Computed values

4H-SiC crystal grown in hydrogen (10^−3 bar, 2200 °C, anion share 1) with Ga incorporated at 10^17.7 cm⁻³ and then heat-treated at 1250 °C / r2SCAN (remark: hydrogen from H2 or its compound with the anion, whichever gives it the lower chemical potential) / base-10 logarithm of the hole concentration per cm³: 17.07
Mg-doped GaP (10^18.3 cm⁻³) grown at 900 °C with an anion share of 0.6 / r2SCAN / base-10 logarithm of the hole concentration per cm³: 18.20 / acceptor depth: 0.0392 eV / supersaturation in energy terms: -0.306 eV